Calculated properties

One Xe atom in TiSi2O6 with an amorphous structure (most stable site in a single supercell, center 3.24 Å from the nearest unperturbed host atom, shortest guest–host distance d(Xe–O) = 3.39 Å, static) was studied in r2SCAN+rVV10 (remark: a learned potential made the glass; bonds of the glass change), where its net charge on the Xe atom by Bader partitioning equals 0.04 e, its maximum atomic displacement of the glass equals 0.72 angstrom and its ΔE_strain of the amorphous host equals 0.04 eV.